1. Tl2ZrI5Cl in No. 107: r²SCAN+rVV10 6s orbital population per Tl atom (occupied states) 2.0, normalized first moment of the occupied Tl 6s projected density of states about the VBM -4.70 eV, 6p orbital population per Tl atom (occupied states) 0.8, 4d orbital population per Zr atom (occupied states) 2.6, 5p orbital population per I atom (occupied states) 5.3, normalized first moment of the occupied I 5p projected density of states about the VBM -1.83 eV
2. lanthanum americium oxide La3AmO7 in No. 63: r2SCAN meta-GGA 5d orbital population per La atom (occupied states) 1.1, normalized first moment of the occupied La 5d projected density of states about the VBM -2.61 eV, 4f orbital population per La atom (occupied states) 0.2, normalized first moment of the occupied La 4f projected density of states about the VBM -1.59 eV, 6d orbital population per Am atom (occupied states) 1.4, normalized first moment of the occupied Am 6d projected density of states about the VBM -3.44 eV
3. BaSnTeO6 in No. 149: r2SCAN meta-GGA 5s orbital population per Te atom (occupied states) 0.7, normalized first moment of the occupied Te 5s projected density of states about the VBM -8.83 eV, 5p orbital population per Te atom (occupied states) 1.3, normalized first moment of the occupied Te 5p projected density of states about the VBM -4.58 eV, 2p orbital population per O atom (occupied states) 5.1, normalized first moment of the occupied O 2p projected density of states about the VBM -1.81 eV
4. Mn3Cr2Si3O12 garnet: r²SCAN+U 3d orbital population per Mn atom (occupied states) 5.2, normalized first moment of the occupied Mn 3d projected density of states about the VBM -2.58 eV, 3d orbital population per Cr atom (occupied states) 4.1, normalized first moment of the occupied Cr 3d projected density of states about the VBM -2.65 eV, 3p orbital population per Si atom (occupied states) 0.9, normalized first moment of the occupied Si 3p projected density of states about the VBM -5.72 eV
5. intermetallic Sr2NiRh3Sn4 in No. 115: r2SCAN meta-GGA 5p orbital population per Sn atom (occupied states) 2.9, occupied Sn 5p band center relative to the Fermi level -2.97 eV
6. Li3Sc3GeS8 in No. 166: r2SCAN meta-GGA 3d orbital population per Sc atom (occupied states) 1.6, 4s orbital population per Ge atom (occupied states) 1.2, normalized first moment of the occupied Ge 4s projected density of states about the VBM -8.91 eV, 4p orbital population per Ge atom (occupied states) 2.2, 3p orbital population per S atom (occupied states) 4.8, normalized first moment of the occupied S 3p projected density of states about the VBM -2.05 eV
7. intermetallic La2AuZn3 in No. 69: r2SCAN meta-GGA 3d orbital population per Zn atom (occupied states) 9.9, occupied Zn 3d band center relative to the Fermi level -7.36 eV
8. intermetallic TiVW in No. 2: r2SCAN meta-GGA 3d orbital population per Ti atom (occupied states) 2.9, occupied Ti 3d band center relative to the Fermi level -1.24 eV, 3d orbital population per V atom (occupied states) 3.9, occupied V 3d band center relative to the Fermi level -1.37 eV, 5d orbital population per W atom (occupied states) 5.1, occupied W 5d band center relative to the Fermi level -2.34 eV
9. strontium nickel indium antimonide Sr2Ni4InSb3 in No. 115: r2SCAN meta-GGA 3d orbital population per Ni atom (occupied states) 9.0, occupied Ni 3d band center relative to the Fermi level -1.69 eV, 5s orbital population per In atom (occupied states) 1.4, occupied In 5s band center relative to the Fermi level -5.80 eV, 5p orbital population per In atom (occupied states) 2.4, 5s orbital population per Sb atom (occupied states) 1.6
10. intermetallic Mn2PdPt5 in No. 55: r2SCAN meta-GGA 3d orbital population per Mn atom (occupied states) 5.5, occupied Mn 3d band center relative to the Fermi level -2.82 eV, 4d orbital population per Pd atom (occupied states) 9.3, occupied Pd 4d band center relative to the Fermi level -3.06 eV, 5d orbital population per Pt atom (occupied states) 9.0, occupied Pt 5d band center relative to the Fermi level -3.36 eV
11. intermetallic BaAg5 in No. 216: r2SCAN meta-GGA 5p orbital population per Ba atom (occupied states) 6.0, occupied Ba 5p band center relative to the Fermi level -13.88 eV, 4d orbital population per Ag atom (occupied states) 9.9, occupied Ag 4d band center relative to the Fermi level -4.98 eV
12. AgSn(SO4)2 in No. 148: r2SCAN meta-GGA 3p orbital population per S atom (occupied states) 1.2, normalized first moment of the occupied S 3p projected density of states about the VBM -8.32 eV, 2p orbital population per O atom (occupied states) 4.8, normalized first moment of the occupied O 2p projected density of states about the VBM -5.16 eV
13. mercury cadmium telluride HgCdTe2 in No. 60: r²SCAN+rVV10 5p orbital population per Te atom (occupied states) 4.8, normalized first moment of the occupied Te 5p projected density of states about the VBM -1.85 eV
14. thallium indium molybdenum oxide TlInMo2O8 in No. 62: r2SCAN meta-GGA 5p orbital population per In atom (occupied states) 0.7, normalized first moment of the occupied In 5p projected density of states about the VBM -3.74 eV, 4d orbital population per Mo atom (occupied states) 3.4, normalized first moment of the occupied Mo 4d projected density of states about the VBM -3.59 eV, 2p orbital population per O atom (occupied states) 4.7, normalized first moment of the occupied O 2p projected density of states about the VBM -1.91 eV
15. Ba3Sr3Sb2As4 in No. 189: r²SCAN+rVV10 5p orbital population per Ba atom (occupied states) 6.0, normalized first moment of the occupied Ba 5p projected density of states about the VBM -13.45 eV, 5s orbital population per Sb atom (occupied states) 1.8, normalized first moment of the occupied Sb 5s projected density of states about the VBM -8.49 eV, 5p orbital population per Sb atom (occupied states) 4.4, normalized first moment of the occupied Sb 5p projected density of states about the VBM -1.58 eV
16. vanadium nickel phosphide V3NiP2 in No. 6: r2SCAN meta-GGA 3d orbital population per V atom (occupied states) 4.1, occupied V 3d band center relative to the Fermi level -2.38 eV, 3d orbital population per Ni atom (occupied states) 8.8, occupied Ni 3d band center relative to the Fermi level -2.89 eV, 3p orbital population per P atom (occupied states) 3.8, occupied P 3p band center relative to the Fermi level -5.48 eV
17. C16H24N6O22 in No. 2: r²SCAN+rVV10 2p orbital population per N atom (occupied states) 3.5, normalized first moment of the occupied N 2p projected density of states about the VBM -5.35 eV
18. intermetallic Ce2AmBi3 in No. 164: r²SCAN+rVV10 5d orbital population per Ce atom (occupied states) 1.9, 4f orbital population per Ce atom (occupied states) 1.2, occupied Ce 4f band center relative to the Fermi level -0.16 eV, 6d orbital population per Am atom (occupied states) 1.9, 5f orbital population per Am atom (occupied states) 6.6, occupied Am 5f band center relative to the Fermi level -0.44 eV
19. C4H10N2S in No. 14: r²SCAN+rVV10 3p orbital population per S atom (occupied states) 4.5, normalized first moment of the occupied S 3p projected density of states about the VBM -1.23 eV
20. lanthanum iridium sulfide La4IrS3 in No. 65: r²SCAN+rVV10 3p orbital population per S atom (occupied states) 4.5, occupied S 3p band center relative to the Fermi level -4.34 eV
21. Rb2Al2As2O7 in P-3m1: r2SCAN meta-GGA 4p orbital population per As atom (occupied states) 1.7, normalized first moment of the occupied As 4p projected density of states about the VBM -3.35 eV, 2p orbital population per O atom (occupied states) 5.1, normalized first moment of the occupied O 2p projected density of states about the VBM -2.49 eV
22. Rb2InMoF6 in Fm-3m: r²SCAN+U 4p orbital population per Rb atom (occupied states) 6.0, normalized first moment of the occupied Rb 4p projected density of states about the VBM -10.80 eV, 5s orbital population per In atom (occupied states) 1.8, normalized first moment of the occupied In 5s projected density of states about the VBM -1.35 eV, 5p orbital population per In atom (occupied states) 0.5, normalized first moment of the occupied In 5p projected density of states about the VBM -5.37 eV
23. TaRuGa in P-62m: r2SCAN meta-GGA 5d orbital population per Ta atom (occupied states) 3.8, occupied Ta 5d band center relative to the Fermi level -2.76 eV, 4d orbital population per Ru atom (occupied states) 7.3, occupied Ru 4d band center relative to the Fermi level -2.77 eV, 4s orbital population per Ga atom (occupied states) 1.1, occupied Ga 4s band center relative to the Fermi level -7.40 eV
24. Bi2O2(C4O4) in C2/m: r²SCAN+rVV10 6s orbital population per Bi atom (occupied states) 1.7, normalized first moment of the occupied Bi 6s projected density of states about the VBM -8.75 eV, 6p orbital population per Bi atom (occupied states) 1.4, normalized first moment of the occupied Bi 6p projected density of states about the VBM -4.11 eV, 2p orbital population per C atom (occupied states) 2.2, normalized first moment of the occupied C 2p projected density of states about the VBM -6.75 eV